First-principles data

Task: estimate the GGA-PBE result for tetragonal Ti₂CaPbO₆ in No. 123 (under 1.5 GPa pressure).
Answer: volumetric change -0.845 %

Task: estimate the GGA-PBE result for rhombohedral SnZn₂GeO₆ in No. 146 (under 8 GPa pressure).
Answer: volumetric change -4.706 %

Task: estimate the r²SCAN result for LuNbO4 in P-4m2 (at 2.5 GPa).
Answer: volumetric change -1.290 %

Q: What does r2SCAN+D3(BJ) give for trigonal AlB₃N₃As in No. 156 (under 4 GPa pressure)?
A: The volumetric change is -6.351 %.

Task: estimate the rev-vdW-DF2 result for tetragonal SnCu₂ZnO₄ in No. 99 (under 1.5 GPa pressure).
Answer: volumetric change -5.045 %

Q: What does GGA-PBEsol give for rhombohedral Ta₂LiKO₆ in No. 155 (under 2 GPa pressure)?
A: The volumetric change is -1.477 %.

Q: What does PBE+D3(BJ) give for trigonal HfSSe in No. 164 (under 8 GPa pressure)?
A: The volumetric change is -13.19 %.

Task: estimate the GGA-PBEsol result for trigonal GeSiCSn in No. 156 (under 8 GPa pressure).
Answer: volumetric change -7.335 %

Q: What does r²SCAN give for hexagonal Ir₅Ce in No. 191 (under 15 GPa pressure)?
A: The volumetric change is -5.057 %.

Q: What does rev-vdW-DF2 give for ReSSe in P63mc (at 1 GPa)?
A: The volumetric change is -1.942 %.

Q: What does GGA-PBE give for trigonal GeSi₅ in No. 156 (under 3 GPa pressure)?
A: The volumetric change is -3.254 %.

Task: estimate the GGA-PBE result for tetragonal TaSbO₅ in No. 107 (under 10 GPa pressure).
Answer: volumetric change -7.929 %

Task: estimate the GGA-PBEsol result for hexagonal manganese bismuth (MnBi) in No. 194 (under 1.5 GPa pressure).
Answer: volumetric change -2.231 %

Task: estimate the GGA-PBE result for trigonal Ti₃YLa₂O₉ in No. 164 (under 2 GPa pressure).
Answer: volumetric change -1.070 %

Q: What does GGA-PBEsol give for CaSrHf2O6 in P4/mmm (at 10 GPa)?
A: The volumetric change is -4.995 %.

Q: What does GGA-PBE give for tetragonal ScSr₂S₃F in No. 107 (under 3 GPa pressure)?
A: The volumetric change is -4.909 %.